Simulation summary

ωB97M-V/SMD//B3LYP-D4 gives aqueous-phase germanium–oxygen bond cleavage by HCl in germanium modeled as the GeH2(GeH3)–OH cluster (associative reaction path, 1 M etchant as a preformed complex, 3 added explicit waters) (remark: this method missed its lab check; no saddle was found, so a constrained structure stands in for it; in ωB97M-V/SMD it lies below a neighboring minimum, so is no barrier from that side) a Gibbs energy of the Ge–O cleavage transition state (TS2) at 25 °C measured from the reactants at infinite separation of -8.0 kJ/mol.

PBE0-D3(BJ)/SMD//B3LYP-D4 gives the H2PO4⁻-assisted Si–O hydrolysis step in the aqueous etching of SiO2 (modeled by the Si(OH)2F-OSiH3 cluster) (with 3 extra explicit water molecules and 1 M etchant, via an associative route) (remark: this method missed its lab check; in ωB97M-V/SMD it lies below a neighboring minimum, so is no barrier from that side) a TS2 free energy referenced to the free reactants (H-transfer step, T = 25 °C) of 26.2 kJ/mol.

LC-ωPBE-D3(BJ)/SMD//B3LYP-D4 gives the breaking of the Si-O bond in a cluster model of SiO2, Si(OH)3-OSiH3, on reaction with HF in the aqueous phase (with 2 extra explicit water molecules and 1 M etchant, via an associative route) (remark: this method missed its lab check; in ωB97M-V/SMD it lies below a neighboring minimum, so is no barrier from that side) a TS2 free energy referenced to the free reactants (H-transfer step, T = 25 °C) of 47.1 kJ/mol and a free energy of the third transition state (Si-O bond breaking) with respect to the isolated reactants at 25 °C of 46.1 kJ/mol.

LC-ωPBE-D3(BJ)/SMD//B3LYP-D4 gives aqueous-phase oxidative attack of H2O2 on the Ge–Ge bond of a GeF3-GeH3 cluster representing germanium (1 M etchant, +3 explicit H2O, multi-step oxidation) (remark: this method missed its lab check; the vibrations don't confirm a saddle) a Gibbs free energy change from the free reactants to the second transition state (formation of the Ge–O bond and 2 hydrogen transfers) at 25 °C of 71.9 kJ/mol.

DLPNO-CCSD(T)/CBS//B3LYP-D4 plus ωB97M-V/SMD solvation gives aqueous-phase B–O hydrolysis of the borosilicate glass model B(OH)2–OSi(OH)3 with H3O⁺ as the acid (with 3 extra explicit water molecules and 1 M etchant, via an associative route) (remark: this method missed its lab check; in ωB97M-V/SMD it lies below a neighboring minimum, so is no barrier from that side; probably too high, as the hydronium must stay beside the bond) a TS2 free energy referenced to the free reactants (H-transfer step, T = 25 °C) of 67.4 kJ/mol.

ωB97M-V/C-PCM//B3LYP-D4 predicts that Si-Si scission by F⁻(aq) (Si model cluster: SiH2(SiH3)-SiH3) (with 3 extra explicit water molecules and 1 M etchant, via an associative route) (remark: this method missed its lab check; no saddle was found, so a constrained structure stands in for it) has a G(TS2) − G(separated reactants) for the Si–Si bond-breaking step at 25 °C of 94.7 kJ/mol.

ωB97M-V/SMD//B3LYP-D4 gives the aqueous cleavage of the Si-O bond of Si(OH)-O at a corner of the cage Si4O6, whose other corners bear H (a cluster model of SiO2) by water (+3 explicit H2O, pure H2O, associative) (remark: this method missed its lab check; in ωB97M-V/SMD it lies below a neighboring minimum, so is no barrier from that side) a TS2 free energy referenced to the free reactants (H-transfer step, T = 25 °C) of 41.2 kJ/mol.

ωB97M-V/C-PCM//B3LYP-D4 predicts that the aqueous cleavage of the Si-N bond of Si(NH2)2F-NHSiH3 (a cluster model of silicon nitride) by HF2⁻ (6 further explicit waters, etchant at 1 mol/L, associative path) (remark: this method missed its lab check; in ωB97M-V/SMD it lies below a neighboring minimum, so is no barrier from that side) has a G(TS2, 2 H transfers) − G(separated reactants) at 25 °C of 15.2 kJ/mol.

ωB97M-V/C-PCM//B3LYP-D4 gives the aqueous cleavage of the Si-O bond of Si(OSiH3)(OH)2-OSiH3 (a cluster model of SiO2) by HF (2 further explicit waters, etchant at 1 mol/L, associative path) (remark: this method missed its lab check; in ωB97M-V/SMD it lies below a neighboring minimum, so is no barrier from that side) a TS2 free energy referenced to the free reactants (H-transfer step, T = 25 °C) of 53.8 kJ/mol.

ωB97M-V/C-PCM//B3LYP-D4 gives the reaction of the SiGe oxide model cluster Ge(OH)3-OSiH3 with HF and H3O⁺ in water that breaks the Ge–O bond (associative reaction path, 1 M etchant as a preformed complex, 3 added explicit waters) (remark: this method missed its lab check; in ωB97M-V/SMD it lies below a neighboring minimum, so is no barrier from that side) a TS2 free energy referenced to the free reactants (H-transfer step, T = 25 °C) of 28.7 kJ/mol.

LC-ωPBE-D3(BJ)/SMD//B3LYP-D4 gives the aqueous cleavage of the Si-O bond of Si(OH)2-O in the ring Si(OH)2O(Si(OH)2O) (a cluster model of strained SiO2) by water (+3 explicit H2O, pure H2O, associative) (remark: this method missed its lab check; in ωB97M-V/SMD it lies below a neighboring minimum, so is no barrier from that side) a TS2 free energy referenced to the free reactants (H-transfer step, T = 25 °C) of 5.6 kJ/mol and a Gibbs energy of the third activated complex (breaking of the Si-O bond and transfer of H) minus that of the separated reactants at 25 °C of 9.3 kJ/mol.

LC-ωPBE-D3(BJ)/SMD//B3LYP-D4 gives Si-N bond scission by aqueous HF in Si(NH2)3-NHSiF3 (a model cluster for Si3N4) (with 3 extra explicit water molecules and 1 M etchant, via an associative route) (remark: this method missed its lab check; in ωB97M-V/SMD it lies below a neighboring minimum, so is no barrier from that side) a G(TS2, 2 H transfers) − G(separated reactants) at 25 °C of -20.8 kJ/mol.